Relaxed structures from a DFT study of PtAl2 (Fm-3m); fluorite-type structure, in shear on (111) along [-1-12]

They can include metastable forms, forms that only their symmetry keeps from distorting, and reference structures, such as a clean host or a free molecule. Many lattices were held, and may come from another functional.

The crystal (PtAl2), relaxed in r2SCAN with its shear strain held at 1.4% and its other strains free:
{"group": "C2/m", "cell": {"a": 7.234, "b": 4.166, "c": 4.145, "beta": 124.76}, "sites": [["Al", "4i", 0.2492, 0.5, 0.2499], ["Pt", "2a", 0, 0, 0]]}

The crystal (PtAl2), relaxed in r2SCAN with its shear strain held at 3.5% and its other strains free:
{"group": "C2/m", "cell": {"a": 7.244, "b": 4.163, "c": 4.105, "beta": 124.0}, "sites": [["Al", "4i", 0.2477, 0.5, 0.2496], ["Pt", "2a", 0, 0, 0]]}

The crystal (PtAl2), relaxed in r2SCAN with its shear strain held at 7% and its other strains free:
{"group": "C2/m", "cell": {"a": 7.261, "b": 4.172, "c": 4.028, "beta": 122.8}, "sites": [["Al", "4i", 0.2437, 0.5, 0.247], ["Pt", "2a", 0, 0, 0]]}

The crystal (PtAl2), relaxed in r2SCAN with its shear strain held at 10.5% and its other strains free:
{"group": "C2/m", "cell": {"a": 7.285, "b": 4.195, "c": 3.939, "beta": 121.71}, "sites": [["Al", "4i", 0.2381, 0.5, 0.2418], ["Pt", "2a", 0, 0, 0]]}

The crystal (PtAl2), relaxed in r2SCAN with its shear strain held at 14% and its other strains free:
{"group": "C2/m", "cell": {"a": 7.317, "b": 4.224, "c": 3.842, "beta": 120.71}, "sites": [["Al", "4i", 0.2319, 0.5, 0.2353], ["Pt", "2a", 0, 0, 0]]}

The crystal (PtAl2), relaxed in r2SCAN with its shear strain held at 17.5% and its other strains free:
{"group": "C2/m", "cell": {"a": 7.355, "b": 4.268, "c": 3.728, "beta": 119.86}, "sites": [["Al", "4i", 0.2245, 0.5, 0.2267], ["Pt", "2a", 0, 0, 0]]}

The crystal (PtAl2), relaxed in r2SCAN with its shear strain held at 8.75% and its other strains free:
{"group": "C2/m", "cell": {"a": 7.272, "b": 4.185, "c": 3.984, "beta": 122.25}, "sites": [["Al", "4i", 0.2409, 0.5, 0.2444], ["Pt", "2a", 0, 0, 0]]}

The crystal (PtAl2), relaxed in r2SCAN with its shear strain held at 12.93% and its other strains free:
{"group": "C2/m", "cell": {"a": 7.307, "b": 4.213, "c": 3.874, "beta": 121.0}, "sites": [["Al", "4i", 0.234, 0.5, 0.2375], ["Pt", "2a", 0, 0, 0]]}

The crystal (PtAl2), relaxed in r2SCAN with its shear strain held at 11.85% and its other strains free:
{"group": "C2/m", "cell": {"a": 7.298, "b": 4.204, "c": 3.905, "beta": 121.31}, "sites": [["Al", "4i", 0.2359, 0.5, 0.2396], ["Pt", "2a", 0, 0, 0]]}

The crystal (PtAl2), relaxed in PBEsol with its shear strain held at 1.4% and its other strains free:
{"group": "C2/m", "cell": {"a": 7.231, "b": 4.164, "c": 4.143, "beta": 124.76}, "sites": [["Al", "4i", 0.2492, 0.5, 0.2499], ["Pt", "2a", 0, 0, 0]]}

The crystal (PtAl2), relaxed in PBEsol with its shear strain held at 3.5% and its other strains free:
{"group": "C2/m", "cell": {"a": 7.241, "b": 4.161, "c": 4.103, "beta": 124.0}, "sites": [["Al", "4i", 0.2477, 0.5, 0.2496], ["Pt", "2a", 0, 0, 0]]}

The crystal (PtAl2), relaxed in PBEsol with its shear strain held at 7% and its other strains free:
{"group": "C2/m", "cell": {"a": 7.257, "b": 4.173, "c": 4.025, "beta": 122.81}, "sites": [["Al", "4i", 0.2435, 0.5, 0.2468], ["Pt", "2a", 0, 0, 0]]}

The crystal (PtAl2), relaxed in PBEsol with its shear strain held at 10.5% and its other strains free:
{"group": "C2/m", "cell": {"a": 7.279, "b": 4.196, "c": 3.936, "beta": 121.71}, "sites": [["Al", "4i", 0.238, 0.5, 0.2418], ["Pt", "2a", 0, 0, 0]]}

The crystal (PtAl2), relaxed in PBEsol with its shear strain held at 14% and its other strains free:
{"group": "C2/m", "cell": {"a": 7.311, "b": 4.227, "c": 3.837, "beta": 120.73}, "sites": [["Al", "4i", 0.2317, 0.5, 0.2352], ["Pt", "2a", 0, 0, 0]]}

The crystal (PtAl2), relaxed in PBEsol with its shear strain held at 8.75% and its other strains free:
{"group": "C2/m", "cell": {"a": 7.267, "b": 4.185, "c": 3.98, "beta": 122.26}, "sites": [["Al", "4i", 0.2408, 0.5, 0.2443], ["Pt", "2a", 0, 0, 0]]}

The crystal (PtAl2), relaxed in PBEsol with its shear strain held at 13.13% and its other strains free:
{"group": "C2/m", "cell": {"a": 7.302, "b": 4.217, "c": 3.863, "beta": 120.96}, "sites": [["Al", "4i", 0.2334, 0.5, 0.237], ["Pt", "2a", 0, 0, 0]]}

The crystal (PtAl2), relaxed in PBEsol with its shear strain held at 12.25% and its other strains free:
{"group": "C2/m", "cell": {"a": 7.295, "b": 4.209, "c": 3.889, "beta": 121.2}, "sites": [["Al", "4i", 0.2351, 0.5, 0.2388], ["Pt", "2a", 0, 0, 0]]}

The crystal (PtAl2), relaxed in RPBE with its shear strain held at 1.4% and its other strains free:
{"group": "C2/m", "cell": {"a": 7.332, "b": 4.22, "c": 4.201, "beta": 124.77}, "sites": [["Al", "4i", 0.2493, 0.5, 0.25], ["Pt", "2a", 0, 0, 0]]}

The crystal (PtAl2), relaxed in RPBE with its shear strain held at 3.5% and its other strains free:
{"group": "C2/m", "cell": {"a": 7.343, "b": 4.216, "c": 4.16, "beta": 124.01}, "sites": [["Al", "4i", 0.2478, 0.5, 0.2497], ["Pt", "2a", 0, 0, 0]]}

The crystal (PtAl2), relaxed in RPBE with its shear strain held at 7% and its other strains free:
{"group": "C2/m", "cell": {"a": 7.362, "b": 4.225, "c": 4.082, "beta": 122.82}, "sites": [["Al", "4i", 0.2437, 0.5, 0.247], ["Pt", "2a", 0, 0, 0]]}

The crystal (PtAl2), relaxed in RPBE with its shear strain held at 10.5% and its other strains free:
{"group": "C2/m", "cell": {"a": 7.387, "b": 4.246, "c": 3.994, "beta": 121.72}, "sites": [["Al", "4i", 0.2383, 0.5, 0.2421], ["Pt", "2a", 0, 0, 0]]}

The crystal (PtAl2), relaxed in RPBE with its shear strain held at 14% and its other strains free:
{"group": "C2/m", "cell": {"a": 7.419, "b": 4.275, "c": 3.895, "beta": 120.72}, "sites": [["Al", "4i", 0.232, 0.5, 0.2355], ["Pt", "2a", 0, 0, 0]]}

The crystal (PtAl2), relaxed in RPBE with its shear strain held at 17.5% and its other strains free:
{"group": "C2/m", "cell": {"a": 7.456, "b": 4.319, "c": 3.779, "beta": 119.86}, "sites": [["Al", "4i", 0.2245, 0.5, 0.2266], ["Pt", "2a", 0, 0, 0]]}

The crystal (PtAl2), relaxed in RPBE with its shear strain held at 8.75% and its other strains free:
{"group": "C2/m", "cell": {"a": 7.373, "b": 4.236, "c": 4.038, "beta": 122.26}, "sites": [["Al", "4i", 0.241, 0.5, 0.2445], ["Pt", "2a", 0, 0, 0]]}

The crystal (PtAl2), relaxed in RPBE with its shear strain held at 13.03% and its other strains free:
{"group": "C2/m", "cell": {"a": 7.41, "b": 4.266, "c": 3.924, "beta": 120.99}, "sites": [["Al", "4i", 0.2339, 0.5, 0.2374], ["Pt", "2a", 0, 0, 0]]}

The crystal (PtAl2), relaxed in RPBE with its shear strain held at 12.06% and its other strains free:
{"group": "C2/m", "cell": {"a": 7.401, "b": 4.256, "c": 3.952, "beta": 121.26}, "sites": [["Al", "4i", 0.2356, 0.5, 0.2393], ["Pt", "2a", 0, 0, 0]]}
